Calculated properties

According to rev-vdW-DF2, the band of the Si-O stretch of OH bonded to Si (mixed with the bend of OH bonded to Si; the lower in wavenumber of 2 such; one mode per cell) at the reacting site before the step O-HfCl2(OH)* + H2O → O-HfCl(OH)2* + HCl (earlier: HfCl4 binds at O-H and loses Cl as HCl, then H2O replaces the grafted group's Cl with OH, releasing HCl) on α-cristobalite SiO2(101) with 4.9 single silanols per nm² (1.6 nm² cell) (remark: such values missed their lab check in r2SCAN+rVV10) has a harmonic frequency of 904 cm^-1.

At the DFT (PBEsol) level, the band of the Al-O stretch of O bonded to Al, In and Zn (mixed with the skeletal bend at Al bonded to Cl and three O; Zn-O stretch of O bonded to Al, In and Zn; the lower in wavenumber of 2 such; one mode per cell) at the reacting site after the step O-H* + O-AlCl2* → (O)2AlCl* + HCl (earlier: AlCl3 monomer binds at O-H and loses Cl as HCl) on amorphous InGaZnO4 slab bearing 6.9 OH per square nanometer of surface (1.2 nm² cell) (remark: such values missed their lab check in r2SCAN+rVV10; one small patch, and a learned potential made the glass; other bonds also changed, which the equation doesn't show; the product may have lower forms) shows a harmonic frequency of 585 cm^-1.

According to PBEsol at r²SCAN's lattice, Fe on Ga's site next to Mg on Ga's site in wurtzite GaN (P63mc) (charge -1, Cs symmetry, local vibrational mode: the highest of 3, in a phonon gap) (remark: its lab check passed, but had no case like this) has a harmonic vibrational frequency of 362 cm^-1.

At the r²SCAN+rVV10 level, the band of the C-H stretch of CH bonded to two C and Pt (4 modes per cell) at the reacting site after the step Pt(MeCp)Me3 → C9H15Pt* + H* (Pt(MeCp)Me3 dissociates at a C-H bond of the ring's methyl) on Ru(0001) with 0.25 ML of O in hcp hollows, (2×2) (1.0 nm² cell) (remark: such values missed their lab check in r2SCAN+rVV10; the product may have lower forms) shows an intensity-weighted centroid of the harmonic frequencies of 3222 cm^-1, an anharmonic vibrational frequency in the Morse approximation of 3097 cm^-1 and a harmonic band position after H → D exchange of 2385 cm^-1.

At the r2SCAN meta-GGA level, a Ge vacancy complexed with F in an interstitial position in diamond-cubic Ge (at the measured lattice, charge -1, C1 but nearly Cs symmetry, local vibrational mode: the only one, mainly a stretch of Ge-F) (remark: the ground state's spin is unsure; a nearby empty level may soften the modes too much; another spin is lower in r2SCAN) shows a harmonic vibrational frequency of 569 cm^-1 and an ω_harm (64-site cell, 1 k-point) of 560 cm^-1.

At the HSE06 at r²SCAN's lattice level, Si-site B complexed with Si-site Sc in 4H-SiC (4H polytype, charge -1, Cs symmetry, local vibrational mode: the highest of 4, in a phonon gap) (remark: its lab check passed, but had no case like this) shows a harmonic vibrational frequency of 728 cm^-1.

At the rev-vdW-DF2 level, the band of the bend of OH bonded to two Hf (the highest in wavenumber of 6 such; one mode per cell) at the reacting site before the step O-H* + O-HfCl3* → (O)2HfCl2* + HCl (earlier: HfCl4 binds at O-H and loses Cl as HCl) on amorphous HfO2 with 6.7 OH per nm² (1.2 nm² cell) (remark: such values missed their lab check in r2SCAN+rVV10; one small patch, and a learned potential made the glass) shows a harmonic frequency of 1282 cm^-1.

At the r2SCAN meta-GGA level, In-site Be complexed with In-site Si in zinc blende InP (charge 0, Cs symmetry, local vibrational mode: the 4th highest of 12 found about its light atoms, shared by the defect's Be and Si) (remark: further local modes may be missing; the cell may be too small) shows a harmonic vibrational frequency of 403 cm^-1 and a harmonic LVM frequency ω with ³⁰Si instead of ²⁸Si as the defect Si atom of 396 cm^-1.

At the HSE06 hybrid DFT level, S-site N complexed with a S-site vacancy in 2H-WS2 (#194) (2H polytype, at the measured lattice, charge -1, C1 symmetry, local vibrational mode: the 2nd highest of 4) shows a harmonic vibrational frequency of 620 cm^-1.

At the RPBE at r²SCAN's lattice level, Mg on In's site next to N on O's site in bixbyite In2O3 (Ia-3) (charge +1, C1 symmetry, local vibrational mode: the highest of 2, mainly a stretch of O-N) (remark: its lab check passed, but had no case like this) shows a harmonic vibrational frequency of 993 cm^-1.

At the PBEsol at r²SCAN's lattice level, Al-site Ge complexed with a N interstitial in wurtzite AlN (charge -2, Cs symmetry, local vibrational mode: the highest of 2, mostly of atoms other than the defect's N) shows a harmonic vibrational frequency of 1020 cm^-1.

At the PBEsol at r²SCAN's lattice level, O-site N complexed with Zn-site Na in wurtzite ZnO (#186) (charge -1, C3v symmetry, local vibrational mode: the 2nd highest of 2, in a phonon gap) (remark: its lab check passed, but had no case like this) shows a harmonic vibrational frequency of 352 cm^-1.

At the r²SCAN+rVV10 level, the band of the Al-Mo stretch of Mo bonded to four Al, two Cl and O (mixed with the motion of the slab's own bonds; one mode per cell) at the reacting site after the step MoO2Cl2 → MoOCl2* + O* on bare Al(111) (1.1 nm² cell) (remark: such values missed their lab check in r2SCAN+rVV10; the product may have lower forms; less sure, as it couples to atoms that were held) shows a harmonic frequency of 312 cm^-1.

At the DFT (PBEsol) level, the band of the umbrella of CH3 bonded to C (one mode per cell) at the reacting site after the step N-H* + Si(nPr)(OMe)3 → N-Si(nPr)(OMe)2* + MeOH on β-Si3N4(0001) surface terminated with 6.0 NH2 and 6.0 NH per nm² (1.5 nm² cell) (remark: such values missed their lab check in r2SCAN+rVV10; the product may have lower forms) shows a harmonic frequency of 1331 cm^-1.

According to r2SCAN meta-GGA, Si-site P complexed with F in an interstitial position in zinc blende Si0.5Ge0.5 (an ordered alloy, charge 0, Cs symmetry, local vibrational mode: the 3rd highest of 7, in a phonon gap) (remark: its lab check passed, but had no case like this) has a harmonic vibrational frequency of 324 cm^-1 and an ω_harm (64-site cell, 1 k-point) of 329 cm^-1.

According to r²SCAN+rVV10, the band of the B-H stretch of BH bonded to B and Si (one mode per cell) at the reacting site after the step Si-H* + B2H6 → Si-B2H5* + H2 on H-terminated Si(100)-(2×1) (one H per dimer atom) (1.2 nm² cell) (remark: the product may have lower forms) has a harmonic frequency of 2610 cm^-1, an anharmonic vibrational frequency in the Morse approximation of 2510 cm^-1 and a harmonic band position after H → D exchange of 1925 cm^-1.

According to r²SCAN+rVV10, the band of the antisymmetric C-H stretch of CH3 bonded to N (2 modes per cell) at the reacting site before the step NMe2* + H* → HNMe2 (earlier: HNMe2 dissociates at a bond to H) on Ir(111) (clean) (1.0 nm² cell) (remark: such values missed their lab check in r2SCAN+rVV10) has an intensity-weighted centroid of the harmonic frequencies of 3067 cm^-1, an anharmonic vibrational frequency in the Morse approximation of 2917 cm^-1 and a harmonic band position after H → D exchange of 2275 cm^-1.

At the r2SCAN meta-GGA level, H in an interstitial position complexed with H in an interstitial position in zinc blende ZnSe (charge 0, D2d symmetry, local vibrational mode: the highest of 3, mainly a stretch of H-H) shows a harmonic vibrational frequency of 4244 cm^-1, an ω_harm (64-site cell, 1 k-point) of 4260 cm^-1 and a harmonic LVM frequency ω after D substitution of both H atoms in the defect of 3002 cm^-1.

At the r2SCAN meta-GGA level, As-site O complexed with H in an interstitial position in zinc blende GaAs (#216) (charge 0, C3v symmetry, local vibrational mode: the 4th highest of 4) (remark: the cell may be too small; may lie within the host's longitudinal optical band) shows a harmonic vibrational frequency of 293 cm^-1.

At the r²SCAN+rVV10 level, the band of the O-C stretch of CH3 bonded to O (one mode per cell) at the reacting site before the step OMe* → H2C=O* + H* (earlier: OMe is adsorbed alone) on bare Mo(110) (1.1 nm² cell) (remark: such values missed their lab check in r2SCAN+rVV10) shows a harmonic frequency of 1005 cm^-1 and a harmonic band position after H → D exchange of 992 cm^-1.

At the r²SCAN+rVV10 level, the band of the up-and-down vibration of H bonded to three Rh (one mode per cell) at the reacting site before the step C5H5* + H* → CpH (earlier: CpH dissociates at a bond to H) on Rh(111) (clean) (1.0 nm² cell) (remark: such values missed their lab check in r2SCAN+rVV10) shows a harmonic frequency of 1116 cm^-1 and a harmonic band position after H → D exchange of 789 cm^-1.